Calculated properties

Within r²SCAN on r²SCAN+rVV10 geometries, a surface Ru atom (bonded to 9 Ru, and to Ru of the adsorbate; level with the adsorbate-free surface's top heavy atom; one of 3 alike) beside intact adsorbed (benzene)(1,3-cyclohexadiene)ruthenium on bare Ru(0001) (coverage 0.99 per nm²) (remark: partly dissociated, with a bond stretched by over 18%) is found to have a Bader effective charge of ruthenium in the ground state of -0.01 e and a Bader charge on Ru in the core-hole state, including the charge of the hole of -0.31 e.
Within LAK on r²SCAN geometries, an O atom (neighbours Ga at 1.86 Å (which has 3 O), Ga at 1.88 Å (4 O), Zn at 1.96 Å (4 O); 2.74 Å from the defect) at an O vacancy with one H 3.6 Å away (charge 0; as H on metal; the missing O was bonded to 1 Ga and 3 Zn; the metals nearest to the vacant site are Zn at 1.4 Å, Ga at 1.8 Å, Ga at 3.2 Å, Zn at 3.4 Å and Ga at 3.6 Å) in In-Ga-Zn oxide (amorphous, 1:3:2 metal atomic ratio) (remark: not checked against measurements; a learned potential made the glass; this form is never the stable one in HSE06) is found to have a ¹⁷O a_iso of -57.7 MHz, an oxygen-17 principal hyperfine parameter A of smallest magnitude of -46.9 MHz, an intermediate-magnitude principal value of the ¹⁷O hyperfine tensor of -47.2 MHz and a ¹⁷O hyperfine coupling Azz (largest-magnitude principal value) of -79.1 MHz.
Within r²SCAN ΔSCF on r²SCAN+rVV10 geometries, a Cl atom (in Cl2H2O2V; bonded to V; accepting an H bond from O) of the adsorbed product of the step O-VOCl2* + H2O → O-VCl2(OH)2* (earlier: VOCl3 binds at O-H and loses Cl as HCl) on α-cristobalite SiO2(101) with 4.9 single silanols per nm² (coverage 0.61 per nm²) (remark: not checked against measurements; the product may have lower forms) is found to have an EB(Cl 2p3/2) − EB(Cl 2p3/2, Cl bonded to V in VOCl3 gas) of -2.09 eV, a Cl 2p3/2 CLS in the initial-state approximation, relative to Cl bonded to V in isolated VOCl3 molecules of -1.37 eV and a final-state contribution to the Cl 2p3/2 core-level shift relative to Cl bonded to V in gas-phase VOCl3 of -0.72 eV.
AlH3(N(CH3)3) adsorbed on Al-terminated RuAl(100) precovered with 1.9 chd per nm² (1.61 nm² cell, chd: 1,3-cyclohexadiene) was studied in RPBE//rev-vdW-DF2 (remark: the same calculation in rev-vdW-DF2 missed its lab check on clean surfaces; the clean surface's cell may differ in width), where its E_ads − E_ads(clean surface), positive if weaker equals 0.12 eV.
Within r²SCAN+rVV10, the band of the symmetric C-H stretch of CH3 bonded to Si (3 modes per cell) at the reacting site after the step SiMe3(NMe2) → SiMe3* + NMe2* on bare Cu(111) (0.9 nm² cell) (remark: the product may have lower forms) is found to have an average length of the stretching bonds of 1.097 Å and a bond-projected interatomic force constant in Cartesian coordinates of 29.3 eV/Å².
The recoil ejection of InF from the surface of fluorinated bixbyite In2O3(111), with 10.1 F per nm² (kick along the outward normal to the group InF as a whole with ligands that it shared with its neighbours, which has 2 In-O, 3 In-F and 1 F-In bonds to the surface and whose In lies 1.32 Å below the highest atom, 1.78 nm² cell at 0 K) was studied in HSE06 on r²SCAN geometries (remark: not checked against measurements), where its frozen-geometry removal energy E_rem of neutral InF equals 9.65 eV.
Within harmonic transition-state theory on RPBE//rev-vdW-DF2, the reaction SiHI2* → SiI2* + H* on Si-terminated Mo3Si(110) precovered with 5.9 O per nm² (1.35 nm² cell) (remark: the layer rearranges into a higher form than its reference, and a lower one may exist; an adsorbed state may be short-lived) is found to have a log10 of the backward rate constant in site⁻¹ s⁻¹ at 300 °C and unit coverages of 9.9.
Within r²SCAN+rVV10, WF6 on fluorinated α-Al2O3(0001), terminal F density 5.1 nm⁻², bridging F density 5.1 nm⁻² (associative (non-dissociative) adsorption at 0.73 nm⁻²) is found to have an E_def(surface) of 0.66 eV, a distortion energy of the adsorbate, E_dist,ads of 1.52 eV, a ΔE_int of the deformed adsorbate and slab of -2.90 eV and an adsorption energy contribution from nonlocal vdW correlation of -0.32 eV.
An O atom (bonded to 3 Ga; 2.55 Å from the defect) at an O vacancy holding one H (charge -1; as H on metal; the missing O was bonded to 2 Ga and 1 Zn; nearest metals Zn at 1.8 Å, Ga at 1.8 Å, Ga at 2.4 Å, Ga at 3.0 Å and Ga at 3.2 Å) in Ga-Zn-O in the amorphous phase (Ga:Zn at. ratio 2:1) was studied in HSE06 on r²SCAN geometries (remark: such values missed their lab check; a learned potential made the glass; it may ionize in a larger cell; metals trap two of the electrons), where its C_Q(¹⁷O) equals 4.22 MHz.
Within HSE06, a Ga dangling bond (backed by three As) with added OH near the interface of HfO2 on GaAs(110) (0.9 Å into the GaAs from interface 2, the lower (110) face of GaAs against HfO2) (remark: one site in one model; the site was built around H, so may be tight; a lower structure may be missing; the passivant also bonds to other atoms; not checked against measurements) is found to have a binding energy of OH at the defect relative to a free OH radical (positive if bound), same charge 0 before and after of 4.38 eV, an OH binding energy (positive = bound), free-radical reference, Fermi level at the top of the GaAs valence band of 3.26 eV, a ΔEb (positive if bound) vs. free •OH, EF = (E_VBM + E_CBM)/2 of GaAs of 3.89 eV and a binding energy (positive if bound) relative to a free OH radical, Fermi level at the CBM of GaAs of 4.27 eV.
Within r²SCAN on r²SCAN+rVV10 geometries, the reaction Si-O + CH3OH → Si-OCH3 + H-O of one molecule with one Si-O bond in amorphous SiOCN with 11% H (modelled as Si40O40N18C10H14) (mean over 3 typical bonds) (remark: barely checked against measurements; the glass is a bond-switching model; probably about 0.2 eV too low, to judge by coupled cluster on molecules; at some sites the attacked bond doesn't fully break; at some sites a higher saddle may lie on the way) is found to have an ETS (vs. free gas + empty glass) of 2.61 eV and an energy barrier relative to the most stable pre-reaction complex at the bond of 2.84 eV.
Within r2SCAN, a pair made of an Y dopant on an Al site and a Si dopant on an Al site in wurtzite AlN (P6_3mc) (global-minimum configuration found for each charge state) (remark: not checked against measurements) is found to have a relaxation volume in charge state -1 with the Fermi level at the valence band maximum of 14.2 Å^3, a relaxation volume for q = -1, EF at the CBM of 7.5 Å^3, a strain derivative of the defect formation energy, dE_f/dε, for biaxial tension in the (001) plane, q = -1, EF at the VBM of -385 meV/%, a dE_f/dε for uniaxial stress ∥ [100] (ε > 0 in tension, q = -1, EF = E_VBM, min. over orientations) of -174 meV/% and a strain coefficient of the formation energy (tension positive) for uniaxial loading along [100] with free lateral relaxation, most positive over orientations, charge -1, Fermi level at EV of -88 meV/%.
a CdI2-structured ZnBr2 homobilayer in antiparallel AbC AcB stacking (registry given bottom first, anions in caps) was studied in LDA (remark: not checked against measurements), where its theoretical band gap equals 3.23 eV.
Within rev-vdW-DF2//r²SCAN+rVV10, the reaction 1/2 S2(g) → S(surface) on restructured C54 TiSi2(001) with 11.5 S nm⁻² adsorbed on the initially bare surface (periodic surface cell, 1.57 nm² in area) (remark: not checked against measurements; a rebuilt layer, which a real surface needn't reach) is found to have an average ΔE of reaction over the coverage range from zero to the present coverage of -2.14 eV and an interval-averaged reaction energy (coverage from 7.7/nm² to the current coverage) of -1.44 eV.
the aqueous cleavage of the Si-N bond of SiF3-NHSiH3 (a cluster model of silicon nitride) by acid hydrolysis with H3O⁺ (1 further explicit water, etchant at 1 mol/L, associative path) was studied in ωB97M-V/SMD//B3LYP-D4 (remark: this method missed its lab check; with so few waters the separated reactants lie too high, so the etchant seems too reactive), where its reactant complex (RC) electronic energy relative to infinitely separated reactants equals -11.4 kJ mol⁻¹, its electronic energy of the Si–O bond-forming first transition state with respect to the separated reactants equals 8.3 kJ mol⁻¹, its ΔE_elec of the first intermediate (adduct) vs. separated reactants equals -53.9 kJ mol⁻¹, its electronic energy of TS2 (H transfer) relative to the separated reactants equals -29.1 kJ mol⁻¹, its relative electronic energy of the second intermediate (adduct, separated reactants set to zero) equals -55.7 kJ mol⁻¹ and its ΔEel of TS3 relative to the separated reactants, Si-N cleavage and 2 H transfers equals -15.9 kJ mol⁻¹.
the aqueous oxidation of the Ge-H bond of GeH2(GeH3)-H (a cluster model of germanium) by H2O2 with NH3 (3 further explicit waters, etchant at 1 mol/L, its parts already together, one-step oxidation) was studied in B3LYP-D4/C-PCM (remark: this method missed its lab check; B3LYP-D4 and ωB97M-V disagree, so the saddle may be misplaced; ωB97M-V's barriers for Ge and SiGe are far above those from measured etch rates), where its Gibbs free energy increase at 25 °C between the two points that define the ωB97M-V barrier equals 121.9 kJ mol⁻¹.
Within r2SCAN, an O atom (bonded to 3 Zn; to 4 Zn without the defect; 3.65 Å from the defect) at an O vacancy (charge +2; the missing O was bonded to 1 In, 1 Ga and 2 Zn; nearest metals Zn at 2.2 Å, Ga at 2.3 Å, Zn at 2.4 Å, In at 2.6 Å and Zn at 3.4 Å) in In-Ga-Zn oxide (amorphous, 2:1:3 metal atomic ratio) (remark: such values missed their lab check; a learned potential made the glass) is found to have a C_Q(¹⁷O) of 2.03 MHz and an electric-field-gradient (EFG) asymmetry η of 0.63.
Interstitial Fe in zinc-blende AlSb (q = +1, S = 3/2, without phonon–carrier scattering, n_def = 1×10²⁰ cm⁻³) was studied in PBEsol (partly with r²SCAN force constants) + T-matrix and Boltzmann transport (remark: the same calculation in r2SCAN missed its lab check on dopants that give free carriers; the defect's scattering is probably a little low; leaves out scattering by the defect's spin or reorientation; sensitive to a small gap between the defect's levels), where its 300 K lattice thermal conductivity with phonon MFPs boundary-limited to 20 nm equals 3.83 W/mK, its 300 K lattice thermal conductivity with phonon MFPs boundary-limited to 100 nm equals 7.69 W/mK and its 300 K lattice thermal conductivity with phonon MFPs boundary-limited to 1000 nm equals 14.0 W/mK.
Within rev-vdW-DF2, the reaction Mo((CH3)3CN)2(N(CH3)2)2* → Mo(CH3C(CH2)(CH3)N)((CH3)3CN)(N(CH3)2)2* + H* on Si-terminated tetragonal MoSi2(112) precovered with 19.4 Mo per nm² (slab area 1.65 × 10⁻¹⁴ cm² per cell) (remark: this method missed its lab check on clean surfaces' barriers; the clean surface was searched harder than the layer; it binds differently on the clean surface) is found to have a transition-state energy relative to that on the clean surface, both referenced to the gas phase of -4.30 eV.
Se solute atom at a CSL interface of Cu(111) and Ru(0001) (1 solute per 0.72 nm², 13:12 surface unit cell match, twist angle 16.1°, Ru strain -2.7% and -2.7%) was studied in r2SCAN (remark: not checked against measurements; an idealized interface, with no sites tried inside the Ru; the conductor would break within itself first), where its E_seg,FS (solute, bulk Cu substitutional site to Cu fracture surface, negative if bound) equals -2.35 eV.
An O atom (bonded to 5 Zn; to 4 Zn without the defect; 2.47 Å from the defect) at an O vacancy holding one H (charge -1; as H on metal; the missing O was bonded to 1 In and 3 Zn; nearest metals Zn at 1.3 Å, In at 2.0 Å, Zn at 2.1 Å, Zn at 2.3 Å and Zn at 3.1 Å) in In-Zn-O in the amorphous phase (In:Zn at. ratio 1:3) was studied in HSE06 on r²SCAN geometries (remark: such values missed their lab check; a learned potential made the glass; it may ionize in a larger cell; metals trap two of the electrons, and in HSE06 such forms are almost never as stable as charge +1), where its C_Q(¹⁷O) equals -3.08 MHz.
The reaction ZnEt2 → ZnEt* + Et* (dissociative adsorption) on bare monoclinic HfO2(-111) (1.31 nm² cell) was studied in r²SCAN+rVV10, where its Δμz (outward), adsorbed-product state minus pre-step surface equals 0.10 e Å.
Within HSE06, Ce on Sn's site in α-SnO (P4/nmm) (remark: a further charge may be stable; this method missed its lab check) is found to have a maximum stable charge state of 1 e and a minimum stable charge state of 0.00 e.
A Ga atom (with a share of the trapped electrons; neighbours O at 1.84, 1.91 and 1.96 Å; nearest metal Ga at 2.54 Å; 3.81 Å from the defect) at an O vacancy holding one H (charge -1; as H on metal; the missing O was bonded to 2 In and 2 Ga; nearest metals Ga at 1.7 Å, Ga at 1.9 Å, In at 2.9 Å, In at 3.4 Å and In at 3.4 Å) in In-Ga-Zn oxide (amorphous, 3:2:1 metal atomic ratio) was studied in HSE06 ΔSCF on r²SCAN geometries (remark: not checked against measurements; a learned potential made the glass; it may ionize in a larger cell; metals trap two of the electrons, and in HSE06 such forms are almost never as stable as charge +1; includes a lasting rearrangement of the glass; without the cell's charged background, about 0.2 eV higher per unit of positive charge), where its Ga 2p binding energy relative to the average for gallium in the defect-free film equals -0.52 eV.
Ag diffusion in bulk fcc Rh was studied in r2SCAN (remark: this method missed its lab check), where its Q (formation + migration) equals 3.45 eV.
Within r2SCAN, an O atom (bonded to 2 Ga and 1 Zn; 3.58 Å from the defect) at an O vacancy (charge 0; the missing O was bonded to 3 Ga; nearest metals Ga at 1.5 Å, Ga at 1.7 Å, Ga at 2.4 Å, Ga at 3.1 Å and Ga at 3.4 Å) in Ga-Zn-O in the amorphous phase (Ga:Zn at. ratio 5:1) (remark: not checked against measurements; a learned potential made the glass; with the core hole its sign may differ) is found to have an initial-state ΔBE(O 1s) vs. the O mean in the defect-free film of -0.09 eV and an O 1s binding energy shift without final-state effects, relative to the same atom in the absence of the defect of 0.01 eV.
Within ωB97X-D3(BJ), the silylation channel of the gas-phase CuI + Si2Cl6 reaction leading to Cu(SiCl3) + SiCl3I is found to have a Cu–I bond distance (reacting bond, first reactant) of 2.37 Å, a MBO of the reacting Cu–I bond in reactant 1 of 1.04, a Cu partial charge in the first reactant (Hirshfeld scheme) of 0.36 e, a silicon-silicon internuclear separation in the reacting bond of the second reactant of 2.31 Å, a MBO(Si–Si) for the reacting bond in the second reactant of 0.90 and a Hirshfeld charge of the reacting Si atom in the second reactant of 0.24 e.
Within r²SCAN+rVV10, one CH4 molecule in a-Si:H with 10 at.% H (H12Si108 model) (at one cell's bottleneck, in a ring of 10 Si atoms, centred 2.05 Å from the nearest atom of the undisturbed glass, closest contact H to Si 1.78 Å) (remark: a learned potential made the glass; bonds of the glass change; a lower path may be missing) is found to have a length of the activated jump of 1.8 Å, a maximum net displacement of a glass atom in the jump over the barrier of 1.5 Å, a hopping barrier for that one jump from its shallower minimum, using coarser settings of 0.27 eV and a saddle-point energy of that single hop relative to its lower-energy endpoint (lower-precision settings) of 1.75 eV.
Within HSE06-D3(BJ)//r²SCAN+rVV10, the reaction Zr* + 4 F* + C2H6(g) → Zr vacancy + ZrF3(C2H5)(g) + HF(g) at a top Zr atom (originally bonded to 6 F) on amorphous ZrF4 (1.39 nm² cell) (remark: r2SCAN+rVV10 missed its lab check on which materials etch; one site of one small amorphous model) is found to have an energy of the overall reaction per atom removed of 5.06 eV.
A La dopant on a Nb site in B-Nb2O5 (C2/c) was studied in HSE06 (remark: less sure for a partly filled d or f shell; a charge may not be stable; the host's gap is unsure), where its (+1/+2) charge transition level above the VBM equals 1.39 eV, its (+1/+2) charge transition level below the CBM equals 2.69 eV, its (0/+1) charge transition level above the VBM equals 1.45 eV and its (0/+1) charge transition level below the CBM equals 2.63 eV.
gas-phase SiH4 activation by RhH(PF3)3 through oxidative addition to yield RhH2(SiH3)(PF3)3 was studied in transition-state theory with Eckart tunneling on PW6B95-D3(BJ)//ωB97X-D3(BJ) (remark: the same calculation in ωB97M-V missed its lab check on rates; a far lower saddle may exist; overstated, as the saddle lies below the reactants; may be far slower at low pressure), where its log10(k∞/cm³ molecule⁻¹ s⁻¹) at 100 °C equals -9.9, its log10(k∞/cm³ molecule⁻¹ s⁻¹) at 200 °C equals -10.6, its log10(k∞/cm³ molecule⁻¹ s⁻¹) at 300 °C equals -11.1 and its log10(k∞/cm³ molecule⁻¹ s⁻¹) at 400 °C equals -11.5.
Within transition-state theory on ωB97M-V//r²SCAN+rVV10 with a CCSD(T) cluster correction, the etch step (*Si)Si(OH)3 + H2O(g) + H2O(g) → *SiH + H2O(g) + Si(OH)4(g) (H2O breaking the last Si-Si back bond, with a second H2O as the proton's relay; once the site has reacted with 2 H2O) on Si(100)-(2×1), with one H on each dimer atom (1.18 nm² cell) (remark: r2SCAN+rVV10 missed its lab check on barriers; a higher saddle may lie on the way; the saddle may be that of another motion) is found to have a log10 k (k in s⁻¹) at 25 °C, starting from the adsorbed state of -10.1, a log10 k (k in s⁻¹) at 250 °C, starting from the adsorbed state of -0.5 and a log10 k (k in s⁻¹) at 600 °C, starting from the adsorbed state of 4.6.